Computed values

Crystal; Case; Method; Remark; Result
atomic Cl adsorbed on Si-terminated tetragonal MoSi2(112) precovered with 4.8 Cl per nm²; 1.24 nm² cell; r2SCAN+rVV10//rev-vdW-DF2; "the same calculation in rev-vdW-DF2 missed its lab check on clean surfaces; the surface itself rearranges; the layer rearranges into a higher form than its reference, and a lower one may exist"; "adsorption energy E_ads (negative = bound) -3.27 eV; change in adsorption energy relative to the clean surface (positive = weaker binding) 0.61 eV"
ClF3 adsorbed on the fluorinated m-HfO2(-111) surface with a surface F density of 18.3 nm⁻²; coverage 0.76 per nm², intact; RPBE-D3//r2SCAN+rVV10; "not checked against measurements; partly dissociated, with a bond stretched by over 18%; the surface is metastable, as it has a lower form; a bond of the surface opens"; adsorption energy (negative if bound) -0.38 eV
SiMe3(NH2) adsorbed on α-cristobalite SiO2(101) with 4.9 single silanols per nm²; coverage 0.61 per nm², intact; RPBE-D3//r2SCAN+rVV10; the same calculation in r2SCAN+rVV10 missed its lab check; adsorption energy (negative if bound) -0.86 eV
SiH4 adsorbed on bare rutile TiO2(110); coverage 0.87 per nm², intact; ωB97M-V//r2SCAN+rVV10; "not checked against measurements; depends on the slab's thickness; at best metastable, as a reacted form is lower in r2SCAN+rVV10"; adsorption energy (negative if bound) -0.51 eV
atomic fluorine adsorbed on the clean (110) facet of Mo; coverage 0.89 per nm²; rev-vdW-DF2; the same calculation in r2SCAN+rVV10 missed its lab check; "adsorption energy (negative if bound) -5.19 eV; ΔE_ads relative to ½ F2(g) -4.01 eV"
SiMe2(NMe2)2 adsorbed on hydroxylated hexagonal La2O3(0001), with 10.0 OH per nm²; coverage 0.83 per nm², intact; rev-vdW-DF2//r2SCAN+rVV10; "not checked against measurements; one of several forms of this termination; the surface is metastable, as it has a lower form"; adsorption energy (negative if bound) -0.80 eV
Br2 adsorbed on hydroxylated α-Al2O3(0001), with 15.3 bridging OH per nm²; coverage 0.73 per nm², intact; ωB97M-V//r2SCAN+rVV10; not checked against measurements; adsorption energy (negative if bound) -0.53 eV
HCl adsorbed on Al-terminated RuAl(100); -; optB88-vdW//rev-vdW-DF2; the same calculation in rev-vdW-DF2 missed its lab check; adsorption energy E_ads (negative = bound) -0.31 eV